DFT-r2SCAN gives a Zn atom (bonded to 3 O and 2 H; to 4 O without the defect; 1.66 Å from the defect) at an O vacancy holding two H (charge 0; as two H on metals; the missing O was bonded to 2 In and 1 Zn; nearest metals Zn at 2.0 Å, In at 2.1 Å, Zn at 2.9 Å, In at 3.1 Å and Zn at 3.4 Å) in amorphous In-Ga-Zn-O (In:Ga:Zn = 2:1:2) (remark: not checked against measurements; a learned potential made the glass; includes a lasting rearrangement of the glass; with the core hole its sign may differ) a Zn 1s binding energy shift in the initial-state approximation, relative to the Zn mean in the pristine film of 0.80 eV and an initial-state contribution to the Zn 1s binding energy shift, referenced to the same atom with no defect present of 0.53 eV.

DD-PBE0 on HSE06 geometries gives a Zr–F defect pair (Zr_Si–F_i) in alpha-quartz O2Si in P3_221, no. 154 (charge 0, spin 1/2, about C1 symmetry, nucleus: Si with 4 O at 1.61 Å, 3.32 Å from the atom with the most spin) (remark: the isotropic part lacks core polarization) a Fermi-contact hyperfine coupling a for silicon-29 of 1.78 MHz and a ²⁹Si dipolar hyperfine coupling T (A∥ = a_iso + 2T) of -0.35 MHz.

r²SCAN on HSE06 geometries predicts that Pd replacing Zr (Pd_Zr) in monoclinic O2Zr (charge -3, spin 1/2, about C1 symmetry, nucleus: Zr with 7 O at 2.06 to 2.32 Å, 2.93 Å from the atom with the most spin) (remark: hardly checked against measurements for such a metal; the isotropic part is numerically unsure by about 3 MHz; the isotropic part lacks core polarization; in a test radical the isotropic part was over 25% off the all-electron value) has a ⁹¹Zr isotropic hyperfine coupling constant of 2.47 MHz.

RPBE on rescaled r²SCAN geometries gives a freestanding 3.08 nm thick membrane with (111) surface orientation, made of Rh in Fm-3m, no. 225 (14-atomic-layer slab, ordered H adsorption on the top side at a coverage of 8 × 10¹⁴ atoms/cm²) (remark: functionals differ widely on its moments) a density of states at the Fermi energy per conductor atom of 1.49 states/(eV atom).

r²SCAN + one-dimensional multiphonon theory with HSE06 coupling gives Os replacing Cd (Os_Cd) in sphalerite-type CdTe (total magnetization (μB): 0 for q = +2, 1 for q = +1) (remark: such values missed their lab check badly, and real capture can be far faster) a direct non-radiative multiphonon capture cross-section for holes at room temperature, defect initially in charge state +1 of 4.2e-16 cm².

B3LYP-D4/C-PCM gives the second intermediate in the aqueous cleavage of the Si-O bond of Si(OH)-O at a corner of the cube Si8O12, whose other corners bear H (a cluster model of SiO2) by acid hydrolysis with H3O⁺ (3 further explicit waters, etchant at 1 mol/L, associative path; at this point: adduct) a Si–O distance to the leaving group of 1.942 Å.

optB88-vdW//rev-vdW-DF2 predicts that the surface reaction SiHI_ads → SiI_ads + H_ads on tetragonal MoSi2(110) terminated by both Mo and Si atoms (remark: the same calculation in rev-vdW-DF2 missed its lab check; only an estimate, as no saddle converged; further bonds break past the saddle) has a barrier height from the adsorbed reactant to the transition state of 0.02 eV.

r²SCAN ΔSCF on r²SCAN+rVV10 geometries predicts that a surface Al atom (bonded to 3 N, and to Cl of the adsorbate; level with the adsorbate-free surface's top heavy atom; Al-N 1.88 to 1.94 Å, Al-adsorbate Cl 2.33 Å; one of 2 alike) beside the adsorbed product of the step TiCl4 → TiCl3* + Cl* on bare AlN(10-10) (coverage 1.08 per nm²) (remark: its lab check passed, but had no case like this; its calibration, in a metal, may not carry over; the product may have lower forms) has an Al 2p3/2 binding energy (referenced to the vacuum level of the adsorbate-free surface, calibrated to one measured line) of 78.84 eV.

DFT-PBEsol gives interstitial Cu at the Σ3 (111)[1-10] symmetric tilt grain boundary in rock-salt TiN (areal solute density 1/0.70 nm⁻²) (remark: not checked against measurements; the fracture surfaces are metastable) a change in ideal work of separation per segregant atom, Rice-Wang thermodynamic model, segregant at its most favourable site on either fracture surface (negative if embrittling) of -7.78 eV.

RPBE on rescaled r²SCAN geometries gives interstitial C paired with Si substituting for Cu in Al2Cu in I4/mcm, no. 140 (θ structure, 96-site cell, d = 5.62 Å, no host atom neighbouring both, C with 4 Al neighbours) (remark: not checked against measurements; the lone Si has another site of nearly the same energy; may not be converged with the k-mesh) a binding energy Eb (positive values indicate an attractive interaction) of -0.016 eV.

DFT-r2SCAN predicts that an In atom (bonded to 6 O; 3.04 Å from the defect) at interstitial H (charge +1; as a hydroxyl; nearest metals Ga at 2.5 Å, In at 2.6 Å, In at 2.9 Å, In at 3.0 Å and In at 3.1 Å) in amorphous InGaO_x (In/Ga = 3/1) (remark: such values missed their lab check, which had only other elements; a learned potential made the glass) has a C_Q(¹¹⁵In) of -306 MHz and an electric-field-gradient (EFG) asymmetry η of 0.50.

RPBE predicts that C diffusion along the coincidence interface of Mo(110) with N-terminated wurtzite AlN(000-1) (matched at 6:5 surface cells, rotated by 19.5°, AlN strained by 1.4% and -0.6%) (remark: the same calculation in r2SCAN missed its lab check; an idealized interface; some host atoms leave their sites in the lowest form) has a ΔE(C_i) relative to the most stable C state there of 0.04 eV.

DD-r²SCAN gives La replacing Al (La_Al) in alpha-Al2O3 (total magnetization (μB): 1 for q = +1, 0 for q = 0) (remark: such values missed their lab check) a full width at half maximum of the emission band at 0 K for electron capture at charge +1 of 0.81 eV.

r²SCAN+rVV10 gives a regular near-interface Si–Si bond in SiO2/Si(001) model 2 (1.9 Å into the Si from interface 1, total charge 0, reaction: Si-Si + HCl → Si-Cl + H-Si) (remark: one path at one site in one model; not checked against measurements) an EIS relative to neutral site + HCl(g) of 0.28 eV, a ΔETS vs. neutral site + HCl(g) of 1.07 eV and an EFS − E(site⁰) − E(HCl, gas) of -0.26 eV.

rev-vdW-DF2 predicts that F at a subsurface interstitial site of Al-terminated NiAl(100) (10.6 F/nm² adlayer (7 per cell), weakest-bound atom placed in its most stable position 2.15 to 4.3 Å beneath the surface, all others adsorbed) has a F height above the topmost atoms of the clean surface of -3.96 Å, a nearest-neighbor F–Al distance of 1.85 Å, a nearest-neighbor F–Ni distance of 2.23 Å, a distance between F and its nearest F neighbour in the adsorbed layer of 5.71 Å and a F Bader charge of -1.00 e.

PW6B95-D3(BJ)//ωB97X-D3(BJ) gives the abstraction GeH4(g) + CF3(g) → GeH3(g) + CHF3(g) (remark: the same calculation in ωB97M-V missed its lab check on activation energies) a Δ‡H at 298 K (doublet PES, referenced to separated reactants) of 4.8 kJ/mol.